Calculated properties

NpMgTl$_2$Se$_4$ (P2/m); r²SCAN+rVV10; maximum spin moment within an atomic sphere: 3.07 μ_B